Computed values

We ran PBE+D4 on trigonal Mg4As2O9 in P-3c1, No. 165 ((0001)-plane biaxial strain: -3.6%) and found that its CBM effective mass is 0.41 m0. We ran PBE on orthorhombic ordered W0.75Mo0.25O2 in Imm2, No. 44 and found that its CBM effective mass is 0.63 m0. When InAlP2 in R3m (-1.2% uniaxial strain along [11-20]) is calculated with LDA, the CBM effective mass is 0.36 m0. We ran PBEsol on rhombohedral ordered CdS0.6Se0.4 in R3m, No. 160 ((11-20)-plane biaxial strain: -0.5%) and found that its CBM effective mass is 0.08 m0. When monoclinic ordered K0.8Na0.2Cl in C2/m, No. 12 (+2% (001) biaxial strain, out-of-plane dimension fixed) is calculated with PBE, the CBM effective mass is 0.45 m0. When orthorhombic ordered W0.75Mo0.25Se2 in Pmm2, No. 25 (+4.5% (010) biaxial strain, out-of-plane dimension fixed) is calculated with PBE, the CBM effective mass is 0.55 m0. We ran LDA on rhombohedral LiAg3H4F8 in R-3m, No. 166 (at a pressure of 3 GPa) and found that its CBM effective mass is 0.58 m0. We ran PBE on rhombohedral lithium tantalum niobium oxide (Li2TaNbO6) in R3, No. 146 (+1.6% uniaxial deformation along [0001], cell otherwise fixed) (remark: doubtful) and found that its CBM effective mass is 1.43 m0.